DFT results

According to HSE06+D3(BJ), AsP3O4F4 (P1, No. 1) (remark: doubtful: it relaxed to a cell whose proportions differ from the given one's by over 8%) has a calculated band gap of 5.25 eV.

According to hybrid DFT (HSE06), HgCdTe2 (P3m1, No. 156) has a calculated band gap of 0.00 eV.

According to PBE0, Li2SnGeSe3S (Cm, No. 8) has a calculated band gap of 2.91 eV.

At the HSEsol+SOC level, AuAgZn2 (Fm-3m) (on the lattice of ScAgZn2) shows a calculated band gap of 0.00 eV.

At the DFT-PBEsol level, NbTi2C2N (P3m1, No. 156) shows a calculated band gap of 0.00 eV.

At the DFT (LDA) level, aluminium nitride (AlN) (F-43m, No. 216) (+2% biaxial strain in (001), no Poisson relaxation) shows a calculated band gap of 3.14 eV. Experimentally, unstrained AlN (zinc blende, F-43m) has a band gap of 5.34 eV (indirect).

According to HISS+SOC, K2SrSnTe4 (I-42m, No. 121) (ε_[100] = +0.75%, uniaxial) has a calculated band gap of 1.88 eV.

According to DFT-PBEsol, Sc3GaN4 (I4/mmm) (on the lattice of Sc3InN4) has a calculated band gap of 0.55 eV.

According to GAM, NbVC (P2_1/m, No. 11) has a calculated band gap of 0.00 eV.

At the HSE12+SOC level, CaRuZn2 (P4/mmm, No. 123) shows a calculated band gap of 0.00 eV.

At the DFT (LDA) level, InAl3Sb2P2 (P3m1, No. 156) (ε_[1-100] = +1%, uniaxial) shows a calculated band gap of 0.00 eV.

At the DD-r²SCANH level, aluminum(III) oxide (Al2O3) (Cmc2_1, No. 36) (+3% (001) biaxial strain) shows a calculated band gap of 8.16 eV. When unstrained Al2O3 (sapphire, R-3c) is measured, the band gap is 9.0 eV.